- BiPS₄ (space group Ibca): HSE06 calculated band gap 2.29 eV
- Y₃BiO₆ (space group R-3), Znᵢ defect: r²SCAN, against HSE06's band edges donor level below the CBM 2.43 eV, acceptor ionization energy 2.48 eV, depth of the deepest CTL from the closest band edge 1.41 eV
- BiAl(BO₃)₂ (space group R-3): r2SCAN bulk modulus 172 GPa
- ordered InSe₀.₇₅S₀.₂₅ (space group P6₃/mmc): r²SCAN+rVV10 volume 28.8 Å³ per atom
- La3GaO6 (space group Cmc21), interstitial Fe: the study of a defect (r²SCAN, against HSE06's band edges) defect formation energy for a midgap Fermi level, minimized over the allowed atomic chemical potentials 2.20 eV, interstitial formation energy at mid-gap (elemental reference) 2.20 eV
- Y6MnTe2 (space group P-62m): r2SCAN G-modulus 32 GPa, modulus of elasticity 81 GPa
- Zr13Zn2 (space group P-1), (113) surface: r2SCAN vacuum work function 3.75 eV
- RhZr₃₂Te₃₁ (space group Cm), spin-paired calculation: r2SCAN ΔEf -0.98 eV atom⁻¹